With mBEEF, we obtain for the (0001) surface of Ca2Pd6Si (R-3m) (10.1 Å film) (remark: doubtful: it includes the strain energy of another functional's geometry) an E_surf of 1.10 J/m^2.

With r²SCAN, we obtain for ZrW6B7 (C2/c) (long dopant–dopant distance) (remark: doubtful) an energy of the pair relative to the two isolated defects of 0.017 eV.

With r²SCAN+SOC, we obtain for BaAgSn(100) surface (P4/nmm) (4.9 Å slab) an E_surf of 0.57 J/m^2.

With GGA-PBEsol, we obtain for Cl substituting for O (4-fold site) in MgCuVO4 (Cmcm) (1 in 16) a ΔE_sub of 2.91 eV.

With HSE, we obtain for S_O in cupric oxide (P42/mmc) (substituted fraction x = 1/16) (remark: doubtful: a missing or small moment may come from starting with too little spin, or none) a ΔE_sub of 1.12 eV.

Calculations on a sheet of Zr2TiMoSe8 (C2/m) (2 monolayers) with r²SCAN+rVV10 yield a mean distance to the closest neighbouring atom of 2.580 Å, an out-of-plane distance between the outermost atoms of 9.372 Å and a mean spacing of neighbouring layers of 6.140 Å.

Calculations on Ta3NbB4 (Pm-3m) with HSE yield a theoretical E_gap of 0.00 eV.

Calculations on Ca_Sr (16-fold site) in Sr3Ag9Zn2 (Immm) (dopant: Ca, 11.1%) with r²SCAN yield a lattice parameter a of 4.643 Å, a unit-cell parameter b of 10.04 Å, a lattice parameter c of 13.34 Å, a mean dopant-site bond length (CN = 16) of 3.466 Å and a ΔV/V (per-atom volumes) of -0.449 %.

Calculations on γ-H4NI with HSE06+D3 yield a mean atomic volume of 13.8 A^3/atom.

With GGA-PBEsol, we obtain for Au_Ru in NbRu2Cu (P4/mmm) (substituted fraction x = 1/16) a ΔE_sub of -0.26 eV.

Calculations on Al_Ge (site 2 of 5) in Sn6Ge5Si (P3m1) (substituted fraction x = 1/15) with HSE yield a density of states N(E) averaged over approximately EF ± 0.4 eV of 0.075 states/eV per atom.

With PBE0, we obtain for chalcopyrite copper aluminum ditelluride a theoretical E_gap of 2.83 eV. In experiments on it, the band gap is 2.06 eV (chalcopyrite, 300 K).

Calculations on a neutral As vacancy (site 2 of 3) in Al5As3Sb2 (R3m) (40-atom cell, from the pure elements) with optB88-vdW (remark: doubtful: it includes the strain energy of another functional's geometry) yield an E_f of 3.13 eV.

Calculations on Cs3K2AuAs2 (R-3m) with HISS yield a conduction-band effective mass of 0.23 m₀.

With r²SCAN, we obtain for Y2Rh2Au (P4/mbm) a mean atomic volume of 20.1 A^3/atom.

With HSE, we obtain for Ba2PbCaSe3S (P1) an enthalpy of formation of -1.82 eV per atom.